crystal	case	method	remark	common logarithm of the net per-site reaction rate in s⁻¹ at 150 °C, competition from other reactions ignored	common logarithm of the net per-site reaction rate in s⁻¹ at 250 °C, competition from other reactions ignored	common logarithm of the net per-site reaction rate in s⁻¹ at 350 °C, competition from other reactions ignored
non-crystalline SiO2 with 4.1 surface OH groups per square nanometer	reaction O-H* + HfCp(NMe2)3 → O-Hf(C5H5)(NMe2)2* + HNMe2 (HfCp(NMe2)3 = (cyclopentadienyl)tris(dimethylamido)hafnium) at a full inhibitor layer of bis(dimethylamino)dimethylsilane (bound by SiMe2(NMe2)2 + H* → SiC4H12N* + C2H7N; 2.1 per nm²), 1.45 nm² supercell, gas pressure 10 Pa	transition-state theory on rev-vdW-DF2//r2SCAN+rVV10	not checked against measurements; an unconfirmed saddle; includes a rearrangement of the surface; one patch of a glass that a learned potential made; the slab has a lower form; with estimated vibrations	-7.9	-7.4	-7.1